DFT results

1. YCu2Si2, (100)-oriented film, ~8 Å thick, outermost Cu replaced by Ni: PBEsol average DOS within approximately ±0.2 eV of the Fermi level 0.681 states/eV per atom
2. ordered Ba0.5Sr1.5Zn (space group No. 99), K at the Sr position (KSr) (13-fold site), site fraction 1/12: r2SCAN cell parameter a 4.007 angstrom, cell parameter along the c axis 14.66 angstrom, average nearest-neighbor distance at the 13-coordinate dopant site 3.977 angstrom, relative variation of the volume per atom 0.787 %
3. K5AuCl4 (space group C2/m), (010) surface, 4.4 Å film: r2SCAN+rVV10 valence band maximum below the vacuum level 5.2 eV
4. Zr2Ta3Ir (space group No. 194), neutral Zr-site vacancy (VZr), supercell of 36 atoms: HISS (remark: doubtful: the average over energy may be far from the value at the Fermi level itself, and can even change the other way) average DOS within approximately ±0.4 eV of the Fermi level 0.541 states/eV per atom
5. W4S6TeSe (space group No. 6): GFN1-xTB (tight binding) (remark: doubtful: it relaxed to a cell whose proportions differ from the given one's by over 8%) mean atomic volume 18 Å3/atom
6. CsCl-type FeSi: r2SCAN+SOC average DOS within approximately ±0.4 eV of the Fermi level 0.457 states/eV per atom
7. Sc4C3 (space group I-43d), Mo substituting for Sc, 1 in 16: TASK calculated maximum bandgap in the neighbourhood of the Fermi energy 0.373 eV, calculated electronic gap between occupied and empty levels 0.000 eV
8. Ta5W4Pd (space group No. 123): PET-MAD-S 1.6 (machine-learned potential) elastic stiffness coefficient c44 73.05 GPa, Poisson's ratio (Voigt–Reuss–Hill average) 0.350, speed of sound (longitudinal, polycrystalline) 3.966 km/s, isotropic aggregate V_S 1.907 km/s, Debye temperature derived from elastic moduli 249.2 K
9. scheelite-type BaMoO4 (space group I41/a), Sb substituting for Mo, 1 in 8: DD-r2SCANH calculated maximum bandgap in the neighbourhood of the Fermi energy 5.071 eV, calculated electronic gap between occupied and empty levels 1.478 eV, net spin magnetisation per cell 1 μB, maximum local spin moment 0.244 μB [experiment: undoped BaMoO4 (scheelite, I41/a): optical gap = 4.5 eV (powder, ball-milled 5 h at 500 rpm, crystallite size 24 nm, UV-Vis absorption)]
10. CuTa2O6 (space group No. 44), Nb at the Ta position (NbTa), site fraction 1/8: HSE06 calculated maximum bandgap in the neighbourhood of the Fermi energy 3.189 eV, calculated electronic gap between occupied and empty levels 3.189 eV, net spin magnetisation per cell 4 μB, maximum local spin moment 0.757 μB [experiment: undoped CuTa2O6 (phase not stated): band gap = 2.4 eV (approximate)]
11. Ta2V3Ni (space group No. 166), Mo at the Ta position (Mo_Ta), site fraction 1/8: HISS average DOS within approximately ±0.4 eV of the Fermi level 0.748 states/eV per atom
12. AuBiTe, (001)-oriented film, ~10 Å thick, indexed on the ordered crystal's axes, outermost Bi replaced by As: r2SCAN average DOS within approximately ±0.2 eV of the Fermi level 0.282 states/eV per atom
13. L12 FePd3, As at the Fe position (AsFe), site fraction 1/8: PBEsol average DOS within approximately ±0.4 eV of the Fermi level 0.998 states/eV per atom, spin polarisation in the vicinity of the Fermi level -46.20 %, net spin magnetisation per cell 29.79 μB, maximum local spin moment 3.322 μB
14. Ta2CN (space group Cmc21), (110) surface, 12.4 Å film: vdW-DF3-opt2 average DOS within approximately ±0.2 eV of the Fermi level 0.476 states/eV per atom
15. PtB (space group P-3m1): HSE06 average DOS within approximately ±0.2 eV of the Fermi level 0.067 states/eV per atom
16. MnB3 (space group No. 12): mTASK magnetization M 0.4 Bohr magnetons per atom
17. Mg4Bi3 (space group I-43d), neutral Bi-on-Mg antisite, 28-atom cell: MGGAC average DOS within approximately ±0.4 eV of the Fermi level 0.455 states/eV per atom
18. HfTaNb (space group No. 8): PBEsol+DMFT calculated E_g 0.0 eV
19. Ca2Pd6Ge3 (space group P-62m), (10-10) surface, 18.9 Å film: r2SCAN average DOS within approximately ±0.2 eV of the Fermi level 0.437 states/eV per atom
20. RuIr2Co2, (0001) film, about 10 Å thick (on the ordered crystal's own axes), with Rh for the outermost Ir: optB86b-vdW average DOS within approximately ±0.2 eV of the Fermi level 1.576 states/eV per atom, spin polarisation in the vicinity of the Fermi level -19.30 %, maximum local spin moment 1.518 μB
21. MgCoF4 (space group Cmmm), O substituting for F (next to 1 Co and 2 Mg), under +1% of biaxial strain in the (001) plane ({001} on the underlying tetragonal axes), 12.5% O: SCAN net spin magnetisation per cell 7 μB, maximum local spin moment 3.036 μB
22. YNb2Fe2 (space group No. 139), neutral Fe-site vacancy (VFe), 25 atoms per supercell, pure elements as reference: PET-OMat-S (machine-learned potential) E_form 2.0 eV
23. InGaSTe (space group No. 6), neutral In-site vacancy (VIn) (next to 1 In and 3 Te), 32 atoms per supercell, pure elements as reference: LDA (remark: doubtful: it includes the strain energy of another functional's geometry) E_form 2.5 eV
24. Cs3Bi3S3Te2Se (space group No. 8): TASK electron effective mass m* 0.26 mₑ